{"compound": "monoclinic HfO2(010) sandwiched between TiN(001) electrodes with an excess of 3.7 O atoms/nm²", "system": "Ti atom (bonded to 5 N at 2.00 to 2.12 Å and 1 O at 2.18 Å; bonded to the added O; 2.1 Å into the electrode from the electrode's outer plane) at O on N's site (4.2 Å into the electrode from the electrode's outer plane) in a stack", "method": "r²SCAN ΔSCF", "remark": "atoms' shifts narrowly missed their lab check; one small model of the interface", "core-level Ti 2p binding-energy shift (relative to the same atom without the defect) [eV]": -0.02}